First-principles data

formula  case  functional  remark  segregation energy from its most stable site in bulk Rh (negative if bound) (most stable site) [eV]
Cu at the Σ9 symmetric tilt GB in fcc Rh with boundary plane (114) and tilt axis [11̄0]  0.82 solute atoms/nm²  r2SCAN  this method missed its lab check  -0.25